When Nb₅MnRu₁₀B₄ (P4/m) is calculated with r²SCAN, the 11 component of the elastic stiffness tensor in Voigt notation is 459 GPa, the 12 component of the elastic stiffness tensor in Voigt notation is 197 GPa, the 13 component of the elastic stiffness tensor in Voigt notation is 172 GPa, the 33 component of the elastic stiffness tensor in Voigt notation is 476 GPa, the 44 component of the elastic stiffness tensor in Voigt notation is 156 GPa and the 66 component of the elastic stiffness tensor in Voigt notation is 153 GPa.
We ran r²SCAN on Y₂ScRhGa₃Sn₂ (Amm2) and found that its 44 component of the elastic stiffness tensor in Voigt notation is 37.4 GPa, its 55 component of the elastic stiffness tensor in Voigt notation is 67.0 GPa and its 66 component of the elastic stiffness tensor in Voigt notation is 70.7 GPa.
When WCr4Ga (F-43m) is calculated with r²SCAN, the 11 component of the elastic stiffness tensor in Voigt notation is 381 GPa, the 12 component of the elastic stiffness tensor in Voigt notation is 186 GPa and the 44 component of the elastic stiffness tensor in Voigt notation is 116 GPa.
We ran r²SCAN on LaAuAl₄Si₂ (R3̄m) and found that its 11 component of the elastic stiffness tensor in Voigt notation is 171 GPa, its 12 component of the elastic stiffness tensor in Voigt notation is 56.9 GPa, its 13 component of the elastic stiffness tensor in Voigt notation is 50.1 GPa, its 33 component of the elastic stiffness tensor in Voigt notation is 163 GPa, its 44 component of the elastic stiffness tensor in Voigt notation is 49.3 GPa and its 14 component of the elastic stiffness tensor in Voigt notation is 13.7 GPa.
We ran r²SCAN on Ti₄Rh₅Pt₄ (I4/m) and found that its 16 component of the elastic stiffness tensor in Voigt notation is -9.4 GPa.
We ran r²SCAN on SrB₂Se₄ (Cc) and found that its 46 component of the elastic stiffness tensor in Voigt notation is -1.6 GPa.
We ran r²SCAN on La₂Ir₂Al₃ (C2/m) and found that its 11 component of the elastic stiffness tensor in Voigt notation is 131 GPa, its 12 component of the elastic stiffness tensor in Voigt notation is 87.8 GPa, its 13 component of the elastic stiffness tensor in Voigt notation is 67.0 GPa, its 22 component of the elastic stiffness tensor in Voigt notation is 178 GPa, its 23 component of the elastic stiffness tensor in Voigt notation is 81.3 GPa and its 33 component of the elastic stiffness tensor in Voigt notation is 174 GPa.
When HfZrTiNi₂Pd₂As₄ (Pm) is calculated with r²SCAN, the 11 component of the elastic stiffness tensor in Voigt notation is 199 GPa, the 12 component of the elastic stiffness tensor in Voigt notation is 108 GPa, the 13 component of the elastic stiffness tensor in Voigt notation is 92.0 GPa, the 22 component of the elastic stiffness tensor in Voigt notation is 214 GPa, the 23 component of the elastic stiffness tensor in Voigt notation is 106 GPa and the 33 component of the elastic stiffness tensor in Voigt notation is 256 GPa.
We ran r²SCAN on NbNi₁₂Sb₃ (P4/mmm) and found that its 11 component of the elastic stiffness tensor in Voigt notation is 282 GPa, its 12 component of the elastic stiffness tensor in Voigt notation is 145 GPa, its 13 component of the elastic stiffness tensor in Voigt notation is 152 GPa, its 33 component of the elastic stiffness tensor in Voigt notation is 261 GPa, its 44 component of the elastic stiffness tensor in Voigt notation is 86.6 GPa and its 66 component of the elastic stiffness tensor in Voigt notation is 95.1 GPa.
We ran r2SCAN+rVV10 on Y6PdBi2 (P-62m) and found that its 11 component of the elastic stiffness tensor in Voigt notation is 109 GPa, its 12 component of the elastic stiffness tensor in Voigt notation is 41.1 GPa, its 13 component of the elastic stiffness tensor in Voigt notation is 43.5 GPa, its 33 component of the elastic stiffness tensor in Voigt notation is 94.8 GPa and its 44 component of the elastic stiffness tensor in Voigt notation is 44.0 GPa.
When LaZn2GaAl (Imm2) is calculated with r²SCAN, the 11 component of the elastic stiffness tensor in Voigt notation is 146 GPa, the 12 component of the elastic stiffness tensor in Voigt notation is 31.5 GPa, the 13 component of the elastic stiffness tensor in Voigt notation is 64.5 GPa, the 22 component of the elastic stiffness tensor in Voigt notation is 145 GPa, the 23 component of the elastic stiffness tensor in Voigt notation is 58.1 GPa and the 33 component of the elastic stiffness tensor in Voigt notation is 123 GPa.
When Hf₃CBi₂ (Immm) is calculated with r2SCAN+rVV10, the 11 component of the elastic stiffness tensor in Voigt notation is 204 GPa, the 12 component of the elastic stiffness tensor in Voigt notation is 61.0 GPa, the 13 component of the elastic stiffness tensor in Voigt notation is 14.5 GPa, the 22 component of the elastic stiffness tensor in Voigt notation is 233 GPa, the 23 component of the elastic stiffness tensor in Voigt notation is 23.0 GPa and the 33 component of the elastic stiffness tensor in Voigt notation is 49.5 GPa.